DFT results

We ran hybrid DFT (HSE06) on the Au–F complex (Au_{Si}–Fᵢ) in silicon (charge -1, spin 1/2, about Cs symmetry, nucleus: Au with 3 Si at 2.34 to 2.43 Å and 1 F at 2.47 Å, part of the defect, 2.43 Å from the atom with the most spin) (remark: transition-metal guests' couplings missed their lab check; sensitive to the k-mesh; the orbital term is left out, and may be large) and found that its smallest-magnitude principal value of the ¹⁹⁷Au hyperfine tensor is -9.58 MHz, its ¹⁹⁷Au principal hyperfine coupling constant of intermediate magnitude is -61.9 MHz, its largest-magnitude ¹⁹⁷Au hyperfine A-tensor eigenvalue is -67.8 MHz and its core-polarization part of the isotropic ¹⁹⁷Au hyperfine coupling is -3.98 MHz.